DFT results

Pm-3m LaMg(100)/P-3m1 ThCu2P2(0001) interface
functional: r2SCAN+rVV10 with HSE06 band edges
remark: this method failed a lab check: a barrier's change between two metals on one substrate
φ_Bn: -0.05 eV
φ_Bp: 0.40 eV

Pnma Ca2Ge(011)/I41/amd TiO2(101)
functional: r2SCAN+rVV10
work of separation per unit area: 1.86 J/m2
minimum distance across the interface d_min: 2.17 Å
interfacial dipole shift: -3.11 eV

film of NbIr on diamond(111)
functional: r2SCAN
interface energy: 3.46 J/m2

P42/mnm MgF2(100)/I4/mmm CaO2(001) heterojunction
functional: r2SCAN+rVV10 with HSE06 band edges
VBO (film relative to the substrate): -3.42 eV
CBO (film relative to the substrate): 1.10 eV

Pna21 ZnGeN2(010) on P42/nmc HfO2(100)
functional: r2SCAN+rVV10
work of separation per unit area: 1.50 J/m2
minimum distance across the interface d_min: 1.72 Å
interfacial dipole shift: 1.47 eV

Pnma Ni2Si(001)/P213 FeSi(110)
functional: r2SCAN+rVV10
remark: this method failed a lab check: work of separation
work of separation per unit area: 4.20 J/m2

film of Hf2Au on GaAs(100)
functional: r2SCAN with HSE06 band edges
remark: this method failed its lab check
φ_Bn: 0.38 eV
φ_Bp: 0.84 eV

Fm-3m HoS(100) on Fm-3m CdO(100)
functional: r2SCAN+rVV10
minimum distance across the interface d_min: 2.13 Å
interfacial dipole shift: -0.85 eV